[ωB97X-D3(BJ)] gaseous LaCp2H⁺, doublet, rearranged, cation of: bis(cyclopentadienyl)hydridolanthanum: q_Hirshfeld(La) = 0.87 e, Hirshfeld atomic spin population of lanthanum = 0.33